Formula & Symmetry & Case & Functional & Remark & Theoretical direct gap Eg,dir [eV] \\
\hline
PtSnTe & Pca21 & - & HSE06 hybrid DFT & - & 0.384 \\
cadmium diarsenide & P21/c & - & HSE06 hybrid DFT & - & 0.655 \\
BaBi2O4 & C2/m & atomically thin sheet, 2 layers & r2SCAN+D4 & - & 3.159 \\
copper sesquioxide(010) slab & Fdd2 & 11.9 Å film & HSE06 hybrid DFT & - & 1.572 \\
InSiTe3 & P-31m & - & PBEsol+D3(BJ) & - & 0.725 \\
ScIn2N3 & P3m1 & - & r2SCAN meta-GGA & - & 1.035 \\
CsHgInCl6 & P312 & (11-20) surface, 13.5 Å film & HSE06 hybrid DFT & - & 4.326 \\
ScCuOS & P4/nmm & (101) surface, 13.2 Å film & HISS & - & 3.051 \\
SrPb2O2Cl2 & C2/m & sheet, 3 layers & HSE06 hybrid DFT & - & 3.609 \\
Te2As2S & P-1 & sheet, 1 layer & mBEEF & - & 0.700 \\
ZrGe2O6 & - & (10-11) film, about 12 Å thick (on the ordered crystal's own axes) & DFT-LDA & - & 3.062 \\
SrBiO2Br(010) slab & P21/m & 4.2 Å film & PBEsol+D3(BJ) & - & 3.188 \\
AuInTe2 & P21 & - & HSE06 hybrid DFT & doubtful & 0.891 \\
InSbSeTe2 & R-3m & - & HSEsol & - & 0.618 \\
Cs2PdS2(110) slab & Cmc21 & 10.6 Å film & HSE03 & - & 1.089 \\
In2SeS & Imm2 & atomically thin sheet, 2 layers & PBEsol+D3(BJ) & - & 1.276 \\
Mg2HgZn2Se5(100) slab & I-4m2 & 8.3 Å film & HSE06 hybrid DFT & - & 2.232 \\
AgCrO3F & C2/m & atomically thin sheet, 2 layers & DFT-LDA & - & 1.871 \\
Mg2SeI2 & P-3m1 & atomically thin sheet, 1 layer & HSE06+D3 & - & 4.026 \\
calcium metaplumbate(001) slab & Pnma & 5.7 Å film & HISS & - & 2.800 \\
CsLiTiF6(11-20) slab & P312 & 10.6 Å film & HSE06 hybrid DFT & - & 4.548 \\
YInSe2(11-20) slab & R3m & 4.0 Å film & HSE06 hybrid DFT & - & 2.800 \\
CdHg2S3 & I-4m2 & (100) surface, 8.3 Å film & optB88-vdW & - & 0.992 \\
HgSnS(11-20) slab & P3m1 & 9.9 Å film & DFT (PBEsol) & - & 0.664 \\
Fr2PoCl4Br2 & I4/mmm & (100) surface, 7.7 Å film & DFT (PBEsol) & - & 3.302 \\
In4AlP4As(100) slab & I-4m2 & 4.1 Å film & HSE06 hybrid DFT & - & 2.318 \\
beta-lanthanum disulphide(100) slab & - & 4.0 Å film & HISS & doubtful: the cells may differ in a second way, such as a distortion that only some of them made, so their differences needn't come from the stated change & 4.388 \\
SbAsO3 & P21/c & atomically thin sheet, 3 layers & r2SCAN+rVV10 & - & 4.124 \\
chalcopyrite CdSnSb2(110) slab & - & 4.6 Å film & SCAN+rVV10 & - & 0.819 \\
BaO & - & (10-10) film, about 8 Å thick, with Sr for the outermost Ba & rev-vdW-DF2 & - & 1.656 \\
Mg2Cd2S3Se(010) slab & Cm & 6.2 Å film & TASK & - & 3.964 \\
Al3B2P4As(010) slab & Cm & 5.3 Å film & HSE06 hybrid DFT & - & 0.672 \\